Calculated properties

crystal	case	functional	remark	quadrupole coupling C_Q of ¹⁷O [MHz]
InGaZnO4 (amorphous)	O atom (bonded to 3 In and 1 Ga at 1.91 to 2.22 Å), non-defective cell, melt-quench realization 4	r2SCAN with semicore states	such values missed their lab check; a learned potential made the glass	1.97